crystal  case  functional  remark  result
elementary step SiHF3* → SiF3* + H* on the Ru/Si-terminated (110) surface of RuSi in the CsCl structure type  -  harmonic transition-state theory on r2SCAN+rVV10//rev-vdW-DF2  the same calculation in rev-vdW-DF2 missed its lab check on barriers; the path may rise further; it probably has a faster way to split; only an estimate, as no saddle converged  log10 of the backward rate constant in s⁻¹ (300 °C, per site at unit coverages) 2.8; log10 of the reaction probability per collision from the gas (300 °C) -1.5
the gas-phase reaction Al(OAc)3 → Al(OAc)2 + OAc  -  a collision-limit estimate on PBE0-D3(BJ)  not checked against measurements  log10 of an upper bound on the high-pressure rate constant in s⁻¹ (200 °C) -40.6; log10 of an upper bound on the high-pressure rate constant in s⁻¹ (300 °C) -30.0; log10 of an upper bound on the high-pressure rate constant in s⁻¹ (400 °C) -22.5
interstitial F at the Σ3 (112)[1-10] symmetric tilt grain boundary in CsCl-type NiAl  one solute atom per 0.80 nm²  PBEsol  not checked against measurements  segregation energy from an interstitial site in bulk NiAl (negative if bound) (most stable site) -0.80 eV
low-density a-InGaZnO4 (ρ = 5.53 g/cm³)  O atom (neighbours Zn at 1.95 Å (which has 4 O), Zn at 1.95 Å (4 O), Zn at 2.02 Å (4 O), Zn at 2.04 Å (4 O); 3.45 Å from the defect) at an O vacancy (charge 0; the missing O was bonded to 1 In, 1 Ga and 1 Zn; nearest metals Zn at 1.4 Å, Ga at 1.7 Å, In at 1.9 Å, Zn at 2.8 Å and Zn at 3.4 Å)  r2SCAN  not checked against measurements; a learned potential made the glass; with the core hole its sign may differ  initial-state O 1s binding-energy shift (relative to its element's mean in the defect-free film) 0.16 eV; initial-state O 1s binding-energy shift (relative to the same atom without the defect) -0.22 eV